First-principles data

BaCaSbBr [R-3m] by SevenNet-0 (machine-learned potential) → K0 30 GPa
orthorhombic CH3SiNO [Pnma], -1% (001) biaxial strain by HSE06+D3 → atomic volume 13.0 Å3/atom
trigonal RbLiHfF6 [P312], at the lattice parameters of RbLiTiF6 by r2SCANh → calculated direct gap Eg,dir 9.469 eV
tetragonal ordered K0.25Rb0.75LiTe [I4mm], -1.5% (001) biaxial strain by PBEsol → electron band mass 0.23 mₑ
Ru3Co [Imm2] by PBEsol → Voigt-Reuss-Hill Poisson ratio ν_VRH 0.272, longitudinal acoustic velocity (polycrystalline average) 6.780 km s⁻¹, isotropic aggregate VS 3.792 km s⁻¹, Debye temperature ΘD from the average sound velocity 540.2 K
cubic NaPrRuH6 [F-43m] by PBEsol → optical reflectance for 589 nm light 20.19 %, real refractive index (589 nm) 2.600, 589 nm extinction coefficient 0.268, real refractive index (193 nm) 1.649, 193 nm extinction coefficient 1.734
trigonal AuAgCu2In2 [P3m1] by LDA → electronic density of states near the Fermi level (within about 0.2 eV) 0.252 states/eV per atom
Nb3Se [Pm-3n] by PBEsol+DMFT → maximum long-time d-shell magnetic moment in the paramagnetic phase 0.075 μ_B, largest instantaneous d-shell magnetic moment 1.722 μ_B, quasiparticle mass enhancement 1/Z 1.088
indium vanadate-V, +2% (100) biaxial strain by HLE17 (remark: doubtful) → electron band mass 2.88 mₑ
hexagonal Ni2AgCu2In [P-6m2] by PBEsol → electronic density of states near the Fermi level (within about 0.2 eV) 0.521 states/eV per atom
Mg4Pt2PdCu [R-3m] by PBEsol → atomic volume 15.3 Å3/atom
perovskite magnesium metagermanate by SG4 → optical absorption threshold at 10 per micron 4.102 eV, optical reflectance for 589 nm light 12.30 %, real refractive index (589 nm) 2.080, 589 nm extinction coefficient 0.000, real refractive index (193 nm) 2.131, 193 nm extinction coefficient 0.631; vs experiment: MgGeO3 (phase not stated): refractive index = 1.741 (at 589 nm, least principal value)
rhombohedral VCo5Al2 [R-3m] by PBEsol (remark: doubtful) → electronic density of states near the Fermi level (within about 0.2 eV) 0.901 states/eV per atom, spin polarization near EF -32.77 %, maximum local spin moment 1.579 μ_B
tetragonal Mg3MnN2O [P4/mmm] by CHGNet 0.3.0 (machine-learned potential) → elastic stiffness c44 37.38 GPa, Voigt-Reuss-Hill Poisson ratio ν_VRH 0.286, longitudinal acoustic velocity (polycrystalline average) 6.548 km s⁻¹, isotropic aggregate VS 3.586 km s⁻¹, Debye temperature ΘD from the average sound velocity 532.1 K
tetragonal Y3Ta2N5O2 [I4/mmm] by MACE-MPA-0 (machine-learned potential) (remark: without LO-TO splitting) → highest-frequency Γ mode without LO–TO splitting 948 cm^-1
monoclinic carbon dioxide [C2/c], pressurized to 6 GPa by r2SCAN+D3(BJ) → ΔV/V -26.17 %